At the ωB97M-V/SMD//B3LYP-D4 level, the aqueous cleavage of the Ti-N bond of Ti(OH)3-NHTi(OH)3 (a cluster model of the oxidised surface of a nitride of Ti) by acetic acid (3 extra explicit H2O, [etchant] = 1 M, incoming ligand coordinates to the metal first) (remark: this method missed its lab check; a lower path may exist; the metal has fewer neighbors than in many solids, so may react far more easily than its film; the metal may hold too few waters; ωB97M-V's barriers on metals are below measured ones; forms with a further bridge, which can be much lower, were left out) shows a ΔG‡ component at 25 °C from the electronic energy in vacuum of 22.7 kJ/mol, a solvation contribution to the Gibbs free energy of activation (implicit solvent, 25 °C) of 9.2 kJ/mol, a zero-point component ΔE_ZPE of the Gibbs activation energy at 25 °C of -10.3 kJ/mol, a thermal enthalpy term ΔH‡_therm of the Gibbs energy of activation at 25 °C of 1.8 kJ/mol and a -TΔS term in the Gibbs free energy barrier at 25 °C of -4.8 kJ/mol.
According to ωB97M-V/SMD//B3LYP-D4, the aqueous cleavage of the Si-O bond of Si(CH3)3-OSiH3 (a cluster model of a low-k organosilicate) by OH⁻ (3 further explicit waters, etchant at 1 mol/L, associative path) (remark: this method missed its lab check) has a ΔG‡ component at 25 °C from the electronic energy in vacuum of -57.9 kJ/mol, a solvation contribution to the Gibbs free energy of activation (implicit solvent, 25 °C) of 61.4 kJ/mol, a zero-point component ΔE_ZPE of the Gibbs activation energy at 25 °C of 11.1 kJ/mol, a thermal enthalpy term ΔH‡_therm of the Gibbs energy of activation at 25 °C of -2.8 kJ/mol and a -TΔS term in the Gibbs free energy barrier at 25 °C of 59.4 kJ/mol.
According to ωB97M-V/SMD//B3LYP-D4, the aqueous oxidation of the Si-H bond of SiH2(GeH3)-H (a cluster model of SiGe) by HO2⁻ (3 further explicit waters, etchant at 1 mol/L, multistep oxidation) (remark: this method missed its lab check; probably too high, as this functional overestimates saddles with a long O-O bond) has a ΔG‡ component at 25 °C from the electronic energy in vacuum of -28.4 kJ/mol, a solvation contribution to the Gibbs free energy of activation (implicit solvent, 25 °C) of 64.1 kJ/mol, a zero-point component ΔE_ZPE of the Gibbs activation energy at 25 °C of 2.1 kJ/mol, a thermal enthalpy term ΔH‡_therm of the Gibbs energy of activation at 25 °C of 1.0 kJ/mol and a -TΔS term in the Gibbs free energy barrier at 25 °C of 46.3 kJ/mol.
At the ωB97M-V/SMD//B3LYP-D4 level, the oxidation of the Ge–Si bond in the SiGe cluster model GeH₂(SiH₃)-SiH₃ by H₂SO₅ in aqueous solution (3 additional explicit water molecules, 1 M preassociated etchant, single-step oxidation) (remark: this method missed its lab check; ωB97M-V's barriers for Ge and SiGe are far above those from measured etch rates) shows a ΔG‡ component at 25 °C from the electronic energy in vacuum of 62.6 kJ/mol, a solvation contribution to the Gibbs free energy of activation (implicit solvent, 25 °C) of 20.7 kJ/mol, a zero-point component ΔE_ZPE of the Gibbs activation energy at 25 °C of -2.0 kJ/mol, a thermal enthalpy term ΔH‡_therm of the Gibbs energy of activation at 25 °C of 2.7 kJ/mol and a -TΔS term in the Gibbs free energy barrier at 25 °C of 46.4 kJ/mol.
At the ωB97M-V/SMD//B3LYP-D4 level, the wet-etch reaction in which aqueous NH₂O⁻ breaks the Ge-Ge bond of germanium modeled as a GeH₂(GeH₃)-GeH₃ cluster (1 M etchant, +3 explicit H2O, direct reaction, no adduct formed) (remark: this method missed its lab check; ωB97M-V's barriers for Ge and SiGe are far above those from measured etch rates) shows a ΔG‡ component at 25 °C from the electronic energy in vacuum of 51.9 kJ/mol, a solvation contribution to the Gibbs free energy of activation (implicit solvent, 25 °C) of 26.4 kJ/mol, a zero-point component ΔE_ZPE of the Gibbs activation energy at 25 °C of -10.0 kJ/mol, a thermal enthalpy term ΔH‡_therm of the Gibbs energy of activation at 25 °C of 2.8 kJ/mol and a -TΔS term in the Gibbs free energy barrier at 25 °C of 45.5 kJ/mol.
According to ωB97M-V/SMD//B3LYP-D4, attack of F⁻ in water that cleaves the Si–N bond at the Si(NH₂)-NH corner of a Si₄(NH)₆ cage (a model of silicon nitride with the other corners H-capped) (extra explicit waters: 3, etchant: 1 M, mechanism: associative) (remark: this method missed its lab check; ωB97M-V's Si-N barriers are far below those from measured etch rates) has a ΔG‡ component at 25 °C from the electronic energy in vacuum of -74.3 kJ/mol, a solvation contribution to the Gibbs free energy of activation (implicit solvent, 25 °C) of 49.6 kJ/mol, a zero-point component ΔE_ZPE of the Gibbs activation energy at 25 °C of 16.9 kJ/mol, a thermal enthalpy term ΔH‡_therm of the Gibbs energy of activation at 25 °C of -5.5 kJ/mol and a -TΔS term in the Gibbs free energy barrier at 25 °C of 68.7 kJ/mol.
According to ωB97M-V/SMD//B3LYP-D4, the aqueous oxidation of the Si-Si bond of SiH2(OH)-Si(GeH3)3 (a cluster model of SiGe) by HO2⁻ (stepwise oxidative pathway, 1 M etchant, 3 added explicit waters) (remark: this method missed its lab check) has a ΔG‡ component at 25 °C from the electronic energy in vacuum of 3.8 kJ/mol, a solvation contribution to the Gibbs free energy of activation (implicit solvent, 25 °C) of 20.2 kJ/mol, a zero-point component ΔE_ZPE of the Gibbs activation energy at 25 °C of 1.6 kJ/mol, a thermal enthalpy term ΔH‡_therm of the Gibbs energy of activation at 25 °C of -2.9 kJ/mol and a -TΔS term in the Gibbs free energy barrier at 25 °C of 5.8 kJ/mol.
According to ωB97M-V/SMD//B3LYP-D4, Si–N bond cleavage in Si(OH)₃-NHSi(CH₃)₃ (a cluster model of SiCN) by HF in aqueous solution (extra explicit waters: 3, etchant: 1 M, mechanism: associative) (remark: this method missed its lab check; ωB97M-V's Si-N barriers are far below those from measured etch rates) has a ΔG‡ component at 25 °C from the electronic energy in vacuum of -49.6 kJ/mol, a solvation contribution to the Gibbs free energy of activation (implicit solvent, 25 °C) of 3.0 kJ/mol, a zero-point component ΔE_ZPE of the Gibbs activation energy at 25 °C of 16.9 kJ/mol, a thermal enthalpy term ΔH‡_therm of the Gibbs energy of activation at 25 °C of -1.4 kJ/mol and a -TΔS term in the Gibbs free energy barrier at 25 °C of 54.3 kJ/mol.
According to ωB97M-V/SMD//B3LYP-D4, the aqueous oxidation of the Ge-Si bond of Ge(OSiH3)(SiH3)2-SiH3 (a cluster model of SiGe under its native oxide) by HO2⁻ (3 further explicit waters, etchant at 1 mol/L, multistep oxidation) (remark: this method missed its lab check; ωB97M-V's barriers for Ge and SiGe are far above those from measured etch rates) has a ΔG‡ component at 25 °C from the electronic energy in vacuum of 1.4 kJ/mol, a solvation contribution to the Gibbs free energy of activation (implicit solvent, 25 °C) of 23.4 kJ/mol, a zero-point component ΔE_ZPE of the Gibbs activation energy at 25 °C of -4.5 kJ/mol, a thermal enthalpy term ΔH‡_therm of the Gibbs energy of activation at 25 °C of -1.9 kJ/mol and a -TΔS term in the Gibbs free energy barrier at 25 °C of 5.4 kJ/mol.
According to ωB97M-V/SMD//B3LYP-D4, Si-O bond breaking by HF₂⁻(aq) in SiO₂ modeled as a Si(OH)₃-OSi(OH)₃ cluster (extra explicit waters: 4, etchant: 1 M, mechanism: associative) (remark: this method missed its lab check) has a ΔG‡ component at 25 °C from the electronic energy in vacuum of -2.8 kJ/mol, a solvation contribution to the Gibbs free energy of activation (implicit solvent, 25 °C) of 35.8 kJ/mol, a zero-point component ΔE_ZPE of the Gibbs activation energy at 25 °C of 5.4 kJ/mol, a thermal enthalpy term ΔH‡_therm of the Gibbs energy of activation at 25 °C of -3.3 kJ/mol and a -TΔS term in the Gibbs free energy barrier at 25 °C of 7.8 kJ/mol.
According to ωB97M-V/SMD//B3LYP-D4, the aqueous oxidation of the Si-Si bond of SiH(OH)-SiH2 in the ring SiH(OH)(SiH2)4 (a cluster model of amorphous silicon) by H2O2 (stepwise oxidative pathway, 1 M etchant, 3 added explicit waters) (remark: this method missed its lab check) has a ΔG‡ component at 25 °C from the electronic energy in vacuum of 4.0 kJ/mol, a solvation contribution to the Gibbs free energy of activation (implicit solvent, 25 °C) of 28.2 kJ/mol, a zero-point component ΔE_ZPE of the Gibbs activation energy at 25 °C of 1.1 kJ/mol, a thermal enthalpy term ΔH‡_therm of the Gibbs energy of activation at 25 °C of -0.5 kJ/mol and a -TΔS term in the Gibbs free energy barrier at 25 °C of 54.3 kJ/mol.
At the ωB97M-V/SMD//B3LYP-D4 level, the aqueous cleavage of the Y-O bond of YCl2(H2O)-OY(OH)2(H2O) (a cluster model of Y2O3) by HCl (3 further explicit waters, etchant at 1 mol/L, its parts already together, a path on which the metal first binds the new group) (remark: this method missed its lab check; the metal has fewer neighbors than in many solids, so may react far more easily than its film; the metal may hold too few waters; ωB97M-V's barriers on metals are below measured ones; forms with a further bridge, which can be much lower, were left out) shows a ΔG‡ component at 25 °C from the electronic energy in vacuum of -96.7 kJ/mol, a solvation contribution to the Gibbs free energy of activation (implicit solvent, 25 °C) of 167.8 kJ/mol, a zero-point component ΔE_ZPE of the Gibbs activation energy at 25 °C of 0.6 kJ/mol, a thermal enthalpy term ΔH‡_therm of the Gibbs energy of activation at 25 °C of -3.5 kJ/mol and a -TΔS term in the Gibbs free energy barrier at 25 °C of 3.6 kJ/mol.
At the ωB97M-V/SMD//B3LYP-D4 level, the aqueous cleavage of the Si-Ge bond of Si(SiH3)2(OH)-GeH3 (a cluster model of SiGe) by HF2⁻ (3 further explicit waters, etchant at 1 mol/L, associative path) (remark: this method missed its lab check; rough, as its top isn't a saddle; ωB97M-V's barriers for Ge and SiGe are far above those from measured etch rates) shows a ΔG‡ component at 25 °C from the electronic energy in vacuum of -8.8 kJ/mol, a solvation contribution to the Gibbs free energy of activation (implicit solvent, 25 °C) of 15.4 kJ/mol, a zero-point component ΔE_ZPE of the Gibbs activation energy at 25 °C of 0.4 kJ/mol, a thermal enthalpy term ΔH‡_therm of the Gibbs energy of activation at 25 °C of 1.8 kJ/mol and a -TΔS term in the Gibbs free energy barrier at 25 °C of 48.4 kJ/mol.
At the ωB97M-V/SMD//B3LYP-D4 level, the aqueous cleavage of the Ge-H bond of Ge(GeH3)2(OH)-H (a cluster model of germanium) by OH⁻ (3 further explicit waters, etchant at 1 mol/L, associative path) (remark: this method missed its lab check; rough, as its top isn't a saddle; ωB97M-V's barriers for Ge and SiGe are far above those from measured etch rates) shows a ΔG‡ component at 25 °C from the electronic energy in vacuum of -11.5 kJ/mol, a solvation contribution to the Gibbs free energy of activation (implicit solvent, 25 °C) of 48.1 kJ/mol, a zero-point component ΔE_ZPE of the Gibbs activation energy at 25 °C of 4.2 kJ/mol, a thermal enthalpy term ΔH‡_therm of the Gibbs energy of activation at 25 °C of -2.9 kJ/mol and a -TΔS term in the Gibbs free energy barrier at 25 °C of 60.5 kJ/mol.
According to ωB97M-V/SMD//B3LYP-D4, the aqueous cleavage of the Ti-O bond of Ti(OH)3-OTi(OH)3 (a cluster model of TiO2) by H3PO4 (3 further explicit waters, etchant at 1 mol/L, a path on which the metal first binds the new group) (remark: this method missed its lab check; rough, as its top isn't a saddle; B3LYP-D4 and ωB97M-V disagree, so the saddle may be misplaced; the metal has fewer neighbors than in many solids, so may react far more easily than its film; the metal may hold too few waters; ωB97M-V's barriers on metals are below measured ones; forms with a further bridge, which can be much lower, were left out) has a ΔG‡ component at 25 °C from the electronic energy in vacuum of 42.6 kJ/mol, a solvation contribution to the Gibbs free energy of activation (implicit solvent, 25 °C) of 27.3 kJ/mol, a zero-point component ΔE_ZPE of the Gibbs activation energy at 25 °C of -13.5 kJ/mol, a thermal enthalpy term ΔH‡_therm of the Gibbs energy of activation at 25 °C of 1.5 kJ/mol and a -TΔS term in the Gibbs free energy barrier at 25 °C of -6.5 kJ/mol.
According to ωB97M-V/SMD//B3LYP-D4, the hydrolytic cleavage of Ge–H by liquid water in the Ge(SiH₃)F₂–H cluster representing SiGe (associative route in pure H₂O, 3 explicit waters in addition to the reactants) (remark: this method missed its lab check; ωB97M-V's barriers for Ge and SiGe are far above those from measured etch rates) has a ΔG‡ component at 25 °C from the electronic energy in vacuum of 66.2 kJ/mol, a solvation contribution to the Gibbs free energy of activation (implicit solvent, 25 °C) of 14.9 kJ/mol, a zero-point component ΔE_ZPE of the Gibbs activation energy at 25 °C of -6.0 kJ/mol, a thermal enthalpy term ΔH‡_therm of the Gibbs energy of activation at 25 °C of -0.4 kJ/mol and a -TΔS term in the Gibbs free energy barrier at 25 °C of 44.2 kJ/mol.
At the ωB97M-V/SMD//B3LYP-D4 level, the aqueous cleavage of the Si-O bond of Si(OSiH3)(OH)2-OSiH3 (a cluster model of SiO2) by H3PO4 (3 further explicit waters, etchant at 1 mol/L, associative path) (remark: this method missed its lab check) shows a ΔG‡ component at 25 °C from the electronic energy in vacuum of -67.2 kJ/mol, a solvation contribution to the Gibbs free energy of activation (implicit solvent, 25 °C) of 60.1 kJ/mol, a zero-point component ΔE_ZPE of the Gibbs activation energy at 25 °C of 9.0 kJ/mol, a thermal enthalpy term ΔH‡_therm of the Gibbs energy of activation at 25 °C of -7.8 kJ/mol and a -TΔS term in the Gibbs free energy barrier at 25 °C of 75.2 kJ/mol.
At the ωB97M-V/SMD//B3LYP-D4 level, the aqueous oxidation of the Ga-As bond of Ga(OH)2(H2O)-AsH2 (a cluster model of GaAs) by H2O2 (3 further explicit waters, etchant at 1 mol/L, multistep oxidation) (remark: this method missed its lab check; B3LYP-D4 and ωB97M-V disagree, so the saddle may be misplaced; probably too high, as this functional overestimates saddles with a long O-O bond; the metal has fewer neighbors than in many solids, so may react far more easily than its film; the metal may hold too few waters; ωB97M-V's barriers on metals are below measured ones) shows a ΔG‡ component at 25 °C from the electronic energy in vacuum of 159.3 kJ/mol, a solvation contribution to the Gibbs free energy of activation (implicit solvent, 25 °C) of -29.6 kJ/mol, a zero-point component ΔE_ZPE of the Gibbs activation energy at 25 °C of -10.8 kJ/mol, a thermal enthalpy term ΔH‡_therm of the Gibbs energy of activation at 25 °C of 1.9 kJ/mol and a -TΔS term in the Gibbs free energy barrier at 25 °C of -3.8 kJ/mol.
According to ωB97M-V/SMD//B3LYP-D4, aqueous Ge-H bond breaking on germanium (GeH(GeH₃)F-H cluster) with HF as the etching species (extra explicit waters: 3, etchant: 1 M, mechanism: associative) (remark: this method missed its lab check; ωB97M-V's barriers for Ge and SiGe are far above those from measured etch rates) has a ΔG‡ component at 25 °C from the electronic energy in vacuum of 107.4 kJ/mol, a solvation contribution to the Gibbs free energy of activation (implicit solvent, 25 °C) of -24.7 kJ/mol, a zero-point component ΔE_ZPE of the Gibbs activation energy at 25 °C of -5.2 kJ/mol, a thermal enthalpy term ΔH‡_therm of the Gibbs energy of activation at 25 °C of 2.0 kJ/mol and a -TΔS term in the Gibbs free energy barrier at 25 °C of 47.1 kJ/mol.
According to ωB97M-V/SMD//B3LYP-D4, the Si-O bond-breaking step in wet etching of low-k OSG (modeled by the Si(CH₃)₃-OH cluster) by aqueous F⁻ (extra explicit waters: 3, etchant: 1 M, mechanism: associative) (remark: this method missed its lab check) has a ΔG‡ component at 25 °C from the electronic energy in vacuum of -20.9 kJ/mol, a solvation contribution to the Gibbs free energy of activation (implicit solvent, 25 °C) of 58.8 kJ/mol, a zero-point component ΔE_ZPE of the Gibbs activation energy at 25 °C of 3.2 kJ/mol, a thermal enthalpy term ΔH‡_therm of the Gibbs energy of activation at 25 °C of -2.1 kJ/mol and a -TΔS term in the Gibbs free energy barrier at 25 °C of 57.4 kJ/mol.
According to ωB97M-V/SMD//B3LYP-D4, aqueous Si–N cleavage of the Si(OH)₃-N(SiH₃)₂ cluster model of SiN_x with water as the reactant and H₂SO₄ as the promoter (associative route in 1 M pre-associated etchant with 3 extra explicit solvent waters) (remark: this method missed its lab check; ωB97M-V's Si-N barriers are far below those from measured etch rates) has a ΔG‡ component at 25 °C from the electronic energy in vacuum of -70.3 kJ/mol, a solvation contribution to the Gibbs free energy of activation (implicit solvent, 25 °C) of 50.6 kJ/mol, a zero-point component ΔE_ZPE of the Gibbs activation energy at 25 °C of 10.4 kJ/mol, a thermal enthalpy term ΔH‡_therm of the Gibbs energy of activation at 25 °C of -0.8 kJ/mol and a -TΔS term in the Gibbs free energy barrier at 25 °C of 58.5 kJ/mol.
According to ωB97M-V/SMD//B3LYP-D4, the aqueous cleavage of the Si-Si bond of Si(SiH3)2(OH)-SiH3 (a cluster model of silicon) by water (helped by H3PO4) (3 further explicit waters, etchant at 1 mol/L, direct path with no adduct) (remark: this method missed its lab check) has a ΔG‡ component at 25 °C from the electronic energy in vacuum of 73.1 kJ/mol, a solvation contribution to the Gibbs free energy of activation (implicit solvent, 25 °C) of -6.8 kJ/mol, a zero-point component ΔE_ZPE of the Gibbs activation energy at 25 °C of 1.1 kJ/mol, a thermal enthalpy term ΔH‡_therm of the Gibbs energy of activation at 25 °C of -2.8 kJ/mol and a -TΔS term in the Gibbs free energy barrier at 25 °C of 60.1 kJ/mol.
According to ωB97M-V/SMD//B3LYP-D4, the Si(NH₂)₂(OH)-NHSiH₃ + HCl reaction in water (Si–N bond breaking, silicon nitride cluster model) (associative route in 1 M pre-associated etchant with 3 extra explicit solvent waters) (remark: this method missed its lab check; probably overstates the barrier, as another protonated group would leave first; ωB97M-V's Si-N barriers are far below those from measured etch rates) has a ΔG‡ component at 25 °C from the electronic energy in vacuum of 115.7 kJ/mol, a solvation contribution to the Gibbs free energy of activation (implicit solvent, 25 °C) of -21.7 kJ/mol, a zero-point component ΔE_ZPE of the Gibbs activation energy at 25 °C of 2.1 kJ/mol, a thermal enthalpy term ΔH‡_therm of the Gibbs energy of activation at 25 °C of -4.1 kJ/mol and a -TΔS term in the Gibbs free energy barrier at 25 °C of 11.0 kJ/mol.
According to ωB97M-V/SMD//B3LYP-D4, F⁻-induced Sn–O bond scission in the SnO₂ model cluster Sn(OH)₂F-OSn(OH)₃ in water (3 extra explicit H2O, [etchant] = 1 M, incoming ligand coordinates to the metal first) (remark: this method missed its lab check; the metal has fewer neighbors than in many solids, so may react far more easily than its film; the metal may hold too few waters; ωB97M-V's barriers on metals are below measured ones; forms with a further bridge, which can be much lower, were left out) has a ΔG‡ component at 25 °C from the electronic energy in vacuum of 14.8 kJ/mol, a solvation contribution to the Gibbs free energy of activation (implicit solvent, 25 °C) of 37.1 kJ/mol, a zero-point component ΔE_ZPE of the Gibbs activation energy at 25 °C of 0.2 kJ/mol, a thermal enthalpy term ΔH‡_therm of the Gibbs energy of activation at 25 °C of -0.4 kJ/mol and a -TΔS term in the Gibbs free energy barrier at 25 °C of 0.2 kJ/mol.